Simulation summary

Within PBEsol+SOC, AgNiF4 (C2/m, No. 12) (using the PdAgF4 cell parameters) is found to have a density of states within about 0.2 eV of the Fermi level of 0.324 states/eV per atom, a largest spin moment on one atom of 0.800 μB and a largest orbital moment on one atom, in size of 0.160 μB.

Within r2SCAN+rVV10+SOC, Pb7Ir2Ca (I4/mmm, No. 139) is found to have a density of states within about 0.2 eV of the Fermi level of 0.466 states/eV per atom.